Calculated properties

We ran DFT (r2SCAN) on Lu₂NiGe₆ in Amm2 and found that its mean atomic volume is 18.3 Å3/atom. In the lab, CaCN2 (R-3m) shows a density of 2.29 g/cm³ (hexagonal, 298 K). When CaCN2 in R-3m is calculated with DFT (r2SCAN), the calculated density is 2.30 g cm⁻³ and the cohesive energy of the solid is 5.84 eV per atom.